First-principles data

Within r2SCAN meta-GGA, Al_Hf–F_O in polar orthorhombic HfO2 (space group Pca21) is found to have an E_bind for Al_Hf⁰ + F_O⁺¹ ⇌ (Al_Hf-F_O)⁺¹ (> 0 is attractive) of 0.22 eV, an E_bind for Al_Hf⁻¹ + F_O⁺¹ ⇌ (Al_Hf-F_O)⁰ (> 0 is attractive) of 0.56 eV and an E_bind for Al_Hf⁻¹ + F_O⁻¹ ⇌ (Al_Hf-F_O)⁻² (> 0 is attractive) of 0.48 eV. F_O–F_O in wurtzite BeO (space group P63mc) was studied in HSE06 hybrid DFT, where its E_bind for F_O⁺¹ + F_O⁺¹ ⇌ (F_O-F_O)⁺² (> 0 is attractive) equals -0.72 eV, its E_bind for F_O⁻¹ + F_O⁺¹ ⇌ (F_O-F_O)⁰ (> 0 is attractive) equals 1.43 eV and its E_bind for F_O⁻¹ + F_O⁻¹ ⇌ (F_O-F_O)⁻² (> 0 is attractive) equals 0.60 eV. LaY(AsO4)2(112) (space group I-4) (terminated by O over 2 O and, on the other side, terminated by O over O) was studied in r2SCAN meta-GGA, where its avg. surface energy γs equals 1.07 J m⁻², its energy of occupied surface states above the valence band maximum equals 0.84 eV and its mean surface stress (fxx + fyy)/2 (tension positive) equals 2.2 N/m. Within HSE06 hybrid DFT, KOH·4H2O(100) (space group P21/c) (terminated by H over OH2, from the bulk band edges) is found to have an electron affinity χ of -0.11 eV. Within r2SCAN meta-GGA, H_i–H_i in cuprite Cu2O is found to have a metastable acceptor ionization energy (0/-1) of 0.75 eV. Within DD-RSH-CAM, the P_W defect in 2H-WSe2 is found to have an acceptor ionization energy (0/-1) of 0.55 eV and a (0/-1) CTL below the CBM of 0.97 eV. Within r2SCAN meta-GGA, ordered Cd0.2Zn0.8Se0.8S0.2(152) (space group Imm2) (terminated by CdZn4Se4S over CdZn4Se4S, from the bulk band edges) is found to have a VBM depth below vacuum of 6.02 eV. Within r2SCAN meta-GGA, a neutral Sn vacancy in Zn2SnGeN4 (space group I-4) (Sn-rich) is found to have a change in net magnetisation of 0.0 μ_B. Within r2SCAN meta-GGA, AgPtF5(11-1) (space group C2/c) (terminated by Ag over F) is found to have a γ_surf of 0.25 J m⁻². B1 CsF(100) (terminated by CsF over CsF) was studied in r2SCAN meta-GGA, where its γ_surf equals 0.15 J m⁻². Within HSE06 hybrid DFT, F on O's site in Ga4SnO7 (space group Pmn21) (site 4b at 0.14 0.18 0.65) is found to have a (+1/-1) CTL above the VBM of 2.73 eV and a (+1/-1) CTL below the CBM of 1.18 eV. Li on Zn's site in ZnZrNb2O8 (space group P2) was studied in r2SCAN with HSE06 band edges, where its FWHM at 300 K of the luminescence from electron capture by a centre of charge 0 equals 0.66 eV. Within r2SCAN meta-GGA, LaPd2Al2(001) (space group P4/nmm) (terminated by Al over 2 Pd) is found to have an electron work function of 4.30 eV. Ba on Rb's site in Rb2SrThS4 (space group P2/m) (site 1e at 0.5 0.5 0) was studied in r2SCAN+rVV10 with HSE06 band edges (remark: further charges may be stable), where its number of unpaired electrons in the +1 charge state equals 0.00 and its number of unpaired electrons in the 0 charge state equals 1. Within r2SCAN meta-GGA, BaCu5AgP2(001) (space group P4/mmm) (terminated by half a plane of Ba over P) is found to have an outward displacement of the outermost Ba atoms relative to the slab centre of -0.56 Å. Within DD-RSH-CAM, substitutional vanadium on the Zr site in ZrO2 (space group P42/nmc) is found to have a (+1/0) CTL above the VBM of 2.26 eV, a donor ionization energy (+1/0) of 4.40 eV, an acceptor ionization energy (0/-1) of 2.98 eV, a (0/-1) CTL below the CBM of 3.68 eV, a (-1/-2) CTL above the VBM of 5.27 eV and a (-1/-2) CTL below the CBM of 1.38 eV.